Computed values

## CaSrZr2O6 in P4/mmm
MACE-MPA-0 (machine-learned potential) results
remark: without LO-TO splitting
highest phonon wavenumber at q = 0 (without LO–TO splitting): 798 cm^-1

## Mg3Ir in P63/mmc, +3% biaxial strain in the (0001) plane
PET-OMat-S (machine-learned potential) results
energy difference ΔE with respect to the unstrained lattice: 16.45 meV/atom
mean biaxial stress (tension positive): 4.524 GPa

## hexagonal diamond Si in P63/mmc, -0.5% biaxial strain in the (10-10) plane
SCC-DFTB (tight binding) results
electron effective mass: 0.11 m_0
observed: unstrained Si (phase not stated): electron mass 0.19 m_e (smallest effective mass)

## SnS (tin monosulfide), nanosheet, at the lattice parameters of SnSe
DFT-LDA results
mean nearest-neighbour distance: 2.537 Å
geometric thickness (center to center of the outermost atoms): 2.710 Å
average of the 5 shortest interatomic distances from the S site: 2.892 Å

## indium gallium aluminum antimonide In2GaAl2Sb5 in #8, ε_biax = -4.5% in the (001) plane, all other strains zero
HSE06@PBE results
calculated Eg (direct): 1.417 eV

## CdF2 (cadmium fluoride), nanosheet, +1.6% uniaxial strain along the shortest lattice vector
DFT (PBE) results
remark: without LO-TO splitting
highest phonon wavenumber at q = 0 (without LO–TO splitting): 304 cm^-1

## CaMnSi in P4/nmm
DFT (PBE) results
remark: doubtful: it includes the strain energy of another functional's geometry
heat of formation: -0.37 eV/atom

## ruthenium cobalt nickel silicide RuCo2NiSi8 in #12, ε_biax = +1% in the (010) plane, all other strains zero
DFT (PBE) results
energy difference ΔE with respect to the unstrained lattice: 3.010 meV/atom
mean biaxial stress (tension positive): 3.492 GPa

## titanium bismuth iron oxide TiBi2FeO6 in #12
PET-OMat-S (machine-learned potential) results
remark: without LO-TO splitting
highest phonon wavenumber at q = 0 (without LO–TO splitting): 621 cm^-1

## AsIn2P in #25, (001) plane strained biaxially by +4.5%
PET-OMAD-S (machine-learned potential) results
average volume per atom: 27.6 Å³ per atom

## AsGa2In3P4 in #160, at p = 4 GPa
DFT (PBEsol) results
volume change: -5.012 %

## Heusler LiPd2Ge in Fm-3m
DFT-LDA results
DOS near EF (about ±0.2 eV): 0.435 states/eV per atom
mean carrier speed at the Fermi energy: 7.279 10⁵ m/s